Compound & Case & Theory & Remark & Result \\
\hline
Zn on Hf's site near the interface of amorphous HfO2 on amorphous In3GaZn2O8 & 2.0 Å into the amorphous HfO2 from interface 1, at a site bonded to 8 O & r²SCAN & one site in one model; a metastable level in HSE06; includes a wider rearrangement of the stack; not converged with the cell's size; the same calculation in HSE06 missed its lab check & Fermi level above the amorphous In$_{3}$GaZn$_{2}$O$_{8}$ VBM at which charge states -1 and -2 have equal formation energy 0.45 eV \\
interstitial-type O defect near the boundary of non-crystalline Al$_{2}$O$_{3}$ on non-crystalline In$_{3}$GaZn$_{2}$O$_{8}$ & 6.2 Å into amorphous In$_{3}$GaZn$_{2}$O$_{8}$ from interface 2, bonded to 1 In + 2 O at charge +2 and to 2 In + 1 Zn at charge -2 & HISS & one site in one model; a metastable level in HSE06; the glass itself may hold the carrier; the defect moves or rebonds away from this site; its depth differs with its charge; the same calculation in HSE06 missed its lab check & Fermi level above the amorphous In$_{3}$GaZn$_{2}$O$_{8}$ VBM at which charge states 0 and -1 have equal formation energy 2.54 eV \\